Y substituting for Ta in TaSn3SSe7 (space group P3m1) (1 in 4) was studied in rVV10, where its density of states N(E) averaged over approximately EF ± 0.4 eV equals 0.201 states/eV per atom.
A neutral Ta-on-Mo antisite in Zr2TaMoC4 (space group P1) (32-atom cell) was studied in r2SCAN+SOC, where its density of states N(E) averaged over approximately EF ± 0.4 eV equals 0.321 states/eV per atom.